First-principles data

* homogeneous gas reaction in which Hf(C2H5)F3 and Zn(C2H5)2 swap ligands to yield Hf(C2H5)2F2 and Zn(C2H5)F: ωB97X-D3(BJ) interatomic distance R(Hf-C) of the newly created bond in the first product 2.21 Å, Mayer bond order of the new Hf-C bond in the first product 0.99, Hf Hirshfeld charge (first product) 0.86 e, length of the new zinc–fluorine bond in the second reaction product 1.76 Å, Mayer bond order of the new Zn-F bond in the second product 0.79, Hirshfeld charge on Zn in the second product 0.56 e